First-principles data

the gas-phase reaction SeMe(iPr) → SeMe + iPr by a collision-limit estimate on PBE0-D3(BJ) (remark: not checked against measurements) → log10 of an upper bound on the high-pressure rate constant in s⁻¹ at 200 °C -7.5, log10 of an upper bound on the high-pressure rate constant in s⁻¹ at 300 °C -2.9, log10 of an upper bound on the high-pressure rate constant in s⁻¹ at 400 °C 0.3
gas-phase reaction Bi(NiPr2)3 → Bi(NiPr2)2 + NiPr2 by a collision-limit estimate on ωB97M-V//PBE0-D3(BJ) (remark: not checked against measurements) → log10 of an upper bound on the high-pressure rate constant in s⁻¹ at 200 °C 4.3, log10 of an upper bound on the high-pressure rate constant in s⁻¹ at 300 °C 7.4, log10 of an upper bound on the high-pressure rate constant in s⁻¹ at 400 °C 9.4